First-principles data

monoclinic WMoS2Te2 [Cm, No. 8], biaxially strained by -0.75% in the (100) plane by rev-vdW-DF2 (remark: doubtful) -> electron effective mass 0.54 electron masses
HfZrO4 [Pmmn] by LDA -> electron effective mass 0.84 electron masses
CSn2N4 [Pm] by r²SCAN (remark: doubtful: the gap is so narrow that the bands may be inverted) -> electron effective mass 0.17 electron masses
GeSc4Te7 [P-3m1], +1.6% biaxial strain in the (0001) plane by LAK -> electron effective mass 0.73 electron masses
orthorhombic iodine trifluoride [Cmc2_1, No. 36] by r2SCAN+rVV10 (remark: doubtful) -> electron effective mass 1.80 electron masses
cubic double perovskite Ba2BiSbO6, +2.4% (001) biaxial strain, out-of-plane dimension fixed by r²SCAN -> electron effective mass 0.32 electron masses
tetragonal Cs2PbSnF6 [P4/mmm, No. 123] by PBEsol -> electron effective mass 0.37 electron masses
trigonal SnSi5C6 [P3m1, No. 156], uniaxial ε_[11-20] = +3%, ε⊥ = 0 by GFN1-xTB (tight binding) -> electron effective mass 0.79 electron masses
orthorhombic germania [C222_1, No. 20], biaxially strained by +2% in the (001) plane by r²SCAN -> electron effective mass 0.48 electron masses
orthorhombic barium hydride by PBEsol+D3(BJ) -> electron effective mass 0.57 electron masses
PbAl2HfO6 [P4/mmm], on the lattice of BaAl2HfO6 by LAK -> electron effective mass 0.56 electron masses
monoclinic Ge2SSe [P2_1/m, No. 11] by PW91 -> electron effective mass 0.25 electron masses
tetragonal Al2SbAs [P-4m2, No. 115] by PBEsol -> electron effective mass 0.12 electron masses
monoclinic CdBiO2Cl [P2_1/m, No. 11] by PBE+D3(BJ) -> electron effective mass 0.67 electron masses
tetragonal ZnSn3O4 [P4mm, No. 99] by r2SCAN+D3(BJ) -> electron effective mass 0.50 electron masses
trigonal B3NP2 [P3m1, No. 156] by revTPSS -> electron effective mass 0.41 electron masses
rhombohedral AgAlPt3O8 [R3m, No. 160], biaxially strained by -2% in the (0001) plane by PBEsol -> electron effective mass 0.96 electron masses
In4PAs3 [I-42m] by mBJ -> electron effective mass 0.04 electron masses
monoclinic ZrTi3O8 [Cm, No. 8], biaxially strained by +3% in the (010) plane by PBEsol -> electron effective mass 0.81 electron masses
Y2SiGeO7 [Cm], -2% uniaxial strain along [010] by PBEsol -> electron effective mass 0.47 electron masses
YScAlN3 [Pm] by PBE -> electron effective mass 0.35 electron masses
monoclinic SnSi7C8 [Cm, No. 8], uniaxial ε_[001] = -4.5%, ε⊥ = 0 by GFN1-xTB (tight binding) -> electron effective mass 0.61 electron masses
ilmenite-type ZnGeO3 [R-3], at 1.5 GPa by PBEsol -> electron effective mass 0.24 electron masses
K3MoI6 [Fm-3m], on the lattice of K3MoBr6 by LAK (remark: doubtful) -> electron effective mass 0.83 electron masses